DFT results

With PET-OMat-S (machine-learned potential), we obtain for Al4As2NSb (space group Pm) (remark: without LO-TO splitting) a top optical phonon of 597 cm⁻¹.
With PBEsol, we obtain for TiO2 (titanium dioxide) (space group No. 152) (remark: without LO-TO splitting) a top optical phonon of 975 cm⁻¹. In the lab, TiO2 (rutile, P42/mnm) shows a highest zone-centre phonon of 826 cm⁻¹ (B2g, highest Raman-active mode).
With MACE-MPA-0 (machine-learned potential), we obtain for Mg2Zn3O5 (space group No. 160) (remark: without LO-TO splitting) a top optical phonon of 571 cm⁻¹.
Calculations on a freestanding sheet of H2FeO2 (-0.5% biaxial strain in its plane) with MACE-MPA-0 (machine-learned potential) (remark: without LO-TO splitting) yield a top optical phonon of 3794 cm⁻¹.
Calculations on rock salt zirconium monosulfide (space group No. 225) with PET-OMat-S (machine-learned potential) (remark: without LO-TO splitting) yield a top optical phonon of 208 cm⁻¹.
Calculations on GaAlN2 (space group No. 166) with PET-MAD-S 1.6 (machine-learned potential) (remark: without LO-TO splitting) yield a top optical phonon of 771 cm⁻¹.
With PBEsol, we obtain for CoZn (space group No. 187) (remark: without LO-TO splitting) a top optical phonon of 286 cm⁻¹.
With PBE, we obtain for SnSiGe2 (space group I-42d) (+2% uniaxial strain along [001]) (remark: without LO-TO splitting) a top optical phonon of 365 cm⁻¹.